V$_3$Ta$_2$CN$_4$ (110) (I4/mmm, tetragonal), 8.4 Å film by PBEsol => work function 3.47 eV
PtK$_2$Si$_2$ (11$\bar{2}$0) (P$\bar{3}$m1, trigonal), 5.7 Å film by revPBE (remark: doubtful: it includes the strain energy of another functional's geometry) => surface energy per unit area 0.14 J m-2
cotunnite-type CaH$_2$ (010) (Pnma, orthorhombic), 5.4 Å film by r2SCAN => z$_{max}$ − z$_{min}$ of the slab's atomic positions 4.411 Å, separation of the closest pair of atoms 2.118 Å
NiPdGeSi (Pm, monoclinic), neutral nickel-site vacancy (VNi) (site 2 of 2), 32-atom cell, from the pure elements by r2SCAN (remark: doubtful: it includes the strain energy of another functional's geometry) => defect formation enthalpy ΔH$_f$ 1.36 eV
ZrHfMgO$_5$ (Amm2, orthorhombic) by MACE-MPA-0 (machine-learned potential) => Hill shear modulus 57.32 GPa, polycrystalline Young's modulus (Hill) 149.8 GPa, highest zone-center phonon frequency of the computed cell 665.4 1/cm, Poisson's ratio ν$_H$ in the Hill approximation 0.307, polycrystalline longitudinal elastic wave velocity v$_l$ 6.052 km s⁻¹, polycrystalline transverse sound velocity 3.194 km s⁻¹
MoWTa (P3m1, trigonal), neutral molybdenum-site vacancy (VMo), 27-atom cell, from the pure elements by PET-OMat-S (machine-learned potential) => defect formation enthalpy ΔH$_f$ 3.93 eV
MoC (F-43m), (110) surface, 14.8 Å film by PBEsol => surface energy per unit area 2.03 J m-2
AgInCl4 (C2/m) by HSE06 => computed band-gap energy 3.23 eV
Ba2SrCaTi4O12 (I4/mmm) by rigid-ion Morse (force field) => Hill shear modulus 90.34 GPa, polycrystalline Young's modulus (Hill) 229.6 GPa, highest zone-center phonon frequency of the computed cell 831.4 1/cm, Poisson's ratio ν$_H$ in the Hill approximation 0.271, polycrystalline longitudinal elastic wave velocity v$_l$ 7.353 km s⁻¹, polycrystalline transverse sound velocity 4.124 km s⁻¹
TaNb2C3 (P2/m), neutral Nb vacancy (site 3 of 3), 24-atom cell, from the pure elements by r2SCAN => defect formation enthalpy ΔH$_f$ 4.56 eV
TaNb (Cmmm), (010) surface, 13.9 Å film by PBE => work function 4.62 eV
WZ InAs (10$\bar{1}$0), 14.9 Å film by PBE+D3(BJ) (remark: doubtful: it includes the strain energy of another functional's geometry) => surface energy per unit area 0.58 J m-2; vs measured: InAs (F-43m): surface energy = 0.43 J/m² (single crystal, (110) face, indentation)
hcp Ge (P63/mmc), (0001) surface, 5.0 Å film by LDA => surface energy per unit area 0.41 J m-2; vs measured: Ge (Fd-3m): surface energy = 1.06 J/m² ({111} implied)
RuWN (100) (P4/nmm, tetragonal), 7.1 Å film by MACE-MPA-0 (machine-learned potential) => surface energy per unit area 2.39 J m-2
BiInPBr, 2D form, under +2% of biaxial strain in its plane by HSE06 => computed largest eigenvalue gap in the neighborhood of the Fermi level 0.551 eV, computed E$_{gap}$ (HOMO-LUMO) 0.247 eV
Cd$_2$PI (11$\bar{2}$0) (P3m1, trigonal), 6.5 Å film by PBE => computed band-gap energy 1.55 eV
Cu$_3$Pt (110) (Pmmm, orthorhombic), 4.3 Å film by MEAM (force field) => surface energy per unit area 1.41 J m-2
Zn$_2$MgTe$_3$ (100) (Imm2, orthorhombic), 6.5 Å film by HSE06@PBE => computed direct gap E$_g$,dir 2.783 eV
Pb$_5$S$_3$Se$_2$ (010) (Immm, orthorhombic), 12.2 Å film by PBEsol (remark: doubtful: it includes the strain energy of another functional's geometry) => surface energy per unit area 0.23 J m-2
AgIrSi$_2$ (Pmn2$_1$, orthorhombic) by LDA => density of states N(E) averaged over approximately E$_F$ ± 0.4 eV 0.348 states/eV per atom
Nb$_2$Ta$_2$TiN$_5$ (I4/mmm, tetragonal), neutral tantalum-site vacancy (VTa), 50-atom cell, from the pure elements by r2SCAN (remark: doubtful: it includes the strain energy of another functional's geometry) => defect formation enthalpy ΔH$_f$ -0.98 eV
Mo$_4$Se$_4$TeS$_3$ (Cm, monoclinic), neutral sulfur-on-selenium antisite defect (SSe) (site 3 of 4), 24-atom cell, from the pure elements by LDA (remark: doubtful: it includes the strain energy of another functional's geometry) => defect formation enthalpy ΔH$_f$ -0.79 eV
MoWS$_2$Te$_2$ (Cm, monoclinic), 2D form, 1 layer by rVV10 => electron affinity χ 4.11 eV
AlIn$_5$P$_2$As$_4$ (Pm, monoclinic), silicon on the arsenic site (SiAs) (site 2 of 4), 1 in 8 by r2SCAN => substitution energy 1.80 eV
Na$_3$Cl$_2$Br (110) (I4/mmm, tetragonal), 11.4 Å film by PBEsol => electron affinity χ 1.89 eV
CdI2-type FeBr$_2$, 2D form, 1 layer by rev-vdW-DF2 => work function 5.41 eV
NbTiO$_4$ (010) (Cmmm, orthorhombic), 10.2 Å film by vdW-DF-C09 => work function 4.22 eV
CeCu2Ge2 (I4/mmm), (100) surface, 4.2 Å film by PBEsol => density of states N(E) averaged over approximately E$_F$ ± 0.2 eV 1.864 states/eV per atom, spin polarization ratio near the Fermi energy 79.94 %, maximum local spin moment 0.798 Bohr magnetons
Bi$_3$SbTe$_6$ (Pm, monoclinic), 2D form, 2 layers by rev-vdW-DF2 => effective mass of electrons 0.08 mₑ
ZrHfO$_4$, thin film exposing the (001) face, about 7 Å thick ({100} on the underlying tetragonal axes), with Se for the outermost O by PBEsol => average nearest-neighbor distance 2.176 Å, thickness t measured between outermost atomic centres 7.790 Å, nearest-neighbour distance from a substitution site to the rest of the slab 2.658 Å
Ga4AlPAs4 (I-4m2) by PBE+D3 => computed direct gap E$_g$,dir 0.829 eV
CdTe (110), 11.4 Å film by PBE => ionization potential (IP) 5.22 eV; vs measured: ionisation energy = 5.78 eV ((110) face, photothreshold)